Calculated properties

Crystal & Space group & Functional & Permittivity at 633 nm (ε1) & Permittivity at 633 nm (ε2) \\
\hline
SmFeSi & P4/nmm & DFT-r2SCAN & 0.30 & 14 \\
KCuZrTeS$_{2}$ & Cmcm, no. 63 & r2SCAN+rVV10 & 7.9 & 8.5 \\
Sc$_{7}$Pd$_{2}$Se$_{2}$ & Imm2, no. 44 & DFT-r2SCAN & -1.6 & 12 \\
La2Pt4CuAs3 & P-4m2 & DFT-r2SCAN & 4.8 & 17 \\
Sc$_{2}$Rh$_{3}$Al & P4/mmm, no. 123 & DFT-r2SCAN & -1.9 & 14 \\
MgWRh$_{2}$ & P4/mmm, no. 123 & DFT-r2SCAN & -1.6 & 24 \\
Ca$_{5}$Ge$_{2}$P & Pbam, no. 55 & DFT-r2SCAN & 12 & 13 \\
pentlandite-type Co$_{8}$RhS$_{8}$ & - & DFT-r2SCAN & 5.0 & 25 \\
Pt$_{6}$Zn$_{8}$Ga & R$\bar{3}$, no. 148 & DFT-r2SCAN & -8.3 & 9.3 \\
BaSrLa$_{2}$Se$_{4}$ & P2/m, no. 10 & r2SCAN+rVV10 & 1.1 & 1.9 \\
Sr$_{2}$Ca$_{2}$Mg & I4/mmm, no. 139 & DFT-r2SCAN & -5.8 & 4.3 \\
Ca$_{2}$Pt$_{4}$Si$_{3}$As & P$\bar{4}$m2, no. 115 & DFT-r2SCAN & -8.5 & 13 \\